Computed values

DFT-PBEsol predicts that TlAsTe2 (R-3m) (remark: doubtful: it relaxed to a cell whose proportions differ from the given one's by over 8%) has a K_0 of 40 GPa.
DFT-r2SCAN predicts that Ta3PdPt2 (P4/mmm) has an elastic constant C33 of 417.3 GPa, an elastic constant C44 of 146.2 GPa, a Poisson's ratio from the Hill-averaged bulk and shear moduli of 0.305, a polycrystalline longitudinal elastic wave velocity v_l of 4.731 km s⁻¹, a polycrystalline transverse sound velocity of 2.506 km s⁻¹ and a Θ_D (elastic) of 330.2 K.
MEAM (force field) predicts that the (10-10) surface of Mg5Y (R32) (8.0 Å film) has a surface energy of 1.00 J/m².
DFT-r2SCAN gives Sr2Ca2MgCdP4 (Cm) a harmonic mean of the directional hole effective masses of 0.461 m_0, an isotropic shear modulus μ (Hill approximation) of 33.25 GPa, a Young's modulus E in the Hill approximation of 81.47 GPa, an enthalpy of mixing ΔH_mix from the Cmc21 end members SrCaMgP2 and SrCaCdP2 of -0.070 meV per atom, a Poisson's ratio from the Hill-averaged bulk and shear moduli of 0.225 and a polycrystalline longitudinal elastic wave velocity v_l of 5.232 km s⁻¹.
WC gives Pb3Sn3SSe5 (P3m1) a computed largest gap near E_F of 0.312 eV and a computed energy gap between occupied and unoccupied states of 0.312 eV.
DFT-PBEsol predicts that Na substituting for Ta in theta-tantalum nitride (substitution level 1/18) has an average DOS within approximately ±0.4 eV of the Fermi level of 0.233 states/eV per atom.
DFT-r2SCAN predicts that a neutral Y-on-Au antisite (next to 3 Au, 5 Ga and 2 Y) in YAu3Ga2 (P-1) (24-atom cell, from the pure elements) (remark: doubtful: it includes the strain energy of another functional's geometry) has a formation enthalpy of 0.28 eV.
DFT (LDA) gives a neutral La vacancy in cubic Laves phase LaAl2 (Fd-3m) (24-atom cell, Al-rich) (remark: doubtful: it includes the strain energy of another functional's geometry) a formation enthalpy of 0.64 eV.
rVV10 gives Br substituting for Te (site 4 of 4) in Sn4AsTe7 (P-3m1) (1 in 21) an average DOS within approximately ±0.4 eV of the Fermi level of 0.460 states/eV per atom.
DFT-HSE06 gives a neutral missing In atom (site 1 of 5) in In5GaP2Sb4 (Cm) (24-atom supercell, elemental reference states) (remark: doubtful: it includes the strain energy of another functional's geometry) a formation enthalpy of 2.93 eV.
DFT-r2SCAN gives the (110) surface of Pt3PdNi4 (P4mm) (slab thickness = 9.5 Å) an average DOS within approximately ±0.2 eV of the Fermi level of 0.904 states/eV per atom, a spin polarization P close to the Fermi level of -60.10 % and a maximum local spin moment of 1.157 μB.
r²SCAN+rVV10 gives the (010) surface of NbFeGe (Pnma) (7.6 Å film) an electron work function of 4.52 eV.
DFT-r2SCAN gives a neutral missing Zn atom (next to 3 Sn) in BaSrZn2SiSn (P3m1) (24-atom simulation cell) an average DOS within approximately ±0.4 eV of the Fermi level of 0.258 states/eV per atom.
PBEsol+DMFT gives Hf2MnIr2PtAl2 (P-4m2) a largest paramagnetic-state d-shell local moment at long times of 0.217 μB, a max. instantaneous d moment of 1.763 μB and a mass enhancement m*/m of 1.089.
HSE12s predicts that Sc7Co2S2 (Imm2) has an average DOS within approximately ±0.4 eV of the Fermi level of 0.505 states/eV per atom.
DFT-r2SCAN gives the (100) surface of BaIrNiSi2 (I-4m2) (slab thickness = 8.0 Å) an average DOS within approximately ±0.2 eV of the Fermi level of 0.495 states/eV per atom.
DFT-r2SCAN predicts that RhCoRu2Ni2 (Cm) (remark: doubtful: the reference from which the result counts may be unsound) has an enthalpy of mixing ΔH_mix from the Amm2 end members RhCo3Ni2 and RhRu3Ni2 of 31.10 meV per atom.
DFT-PBEsol predicts that the (11-20) surface of Ti4SnC2Se (P-6m2) (slab thickness = 8.0 Å) has an average DOS within approximately ±0.2 eV of the Fermi level of 0.513 states/eV per atom.
AM05 predicts that Sn substituting for Ga in Sc2GaAl2N5 (R-3m) (substitution level 1/4) (remark: doubtful: it includes the strain energy of another functional's geometry) has an energy of substitution of 2.13 eV.
DFT-r2SCAN predicts that a neutral missing Sr atom in Sr2Zn7In (P-4m2) (30-atom supercell, elemental reference states) has a formation enthalpy of 3.26 eV.
DFT-HSE06 gives a neutral missing In atom (site 1 of 4) in In4NP2As (Pm) (32-atom supercell, elemental reference states) (remark: doubtful: it includes the strain energy of another functional's geometry) a formation enthalpy of 3.70 eV.
DFT-PBEsol predicts that the (10-10) surface of UAu2 (P6/mmm) (slab thickness = 8.3 Å) (remark: not the ground state) has a net spin moment of 1.14 μB per atom.
PBEsol+DMFT predicts that a film with its surfaces parallel to the (100) planes of FeIr2Rh (~8 Å slab cut parallel to {110} of the tetragonal parent structure, with Ru occupying the outermost Fe sites) has a computed band gap of 0.00 eV.
DFT-r2SCAN gives Fe substituting for In (site 4 of 4) in In2BAs3 (P3m1) (1 in 16) a cell length a of 3.990 Å, a lattice parameter c of 20.09 Å, an average distance from the dopant site to its 4 nearest neighbors of 2.358 Å and a lattice volume change on a per-atom basis of -1.879 %.